{"compound": "NaLiSi₂", "space_group": "Imm2", "method": "DFT (PBE)", "remark": "without LO-TO splitting", "top optical phonon [cm-1]": 562}